Calculated properties

* (111) surface of silicon with every outermost atom terminated by a single hydrogen atom, etch step (*Si)GeH2F + HF(g) + H2O(g) → *SiH + GeH2F2(g) + H2O(g) (HF breaking the last Ge-Si back bond, with H2O as the proton's relay), 1.15 nm² supercell: r2SCAN+rVV10 (remark: this method missed its lab check on barriers) activation barrier (from the adsorbed state) 1.90 eV, transition-state energy (relative to the separated reactants) 0.90 eV, reverse barrier (from the adsorbed products) 1.56 eV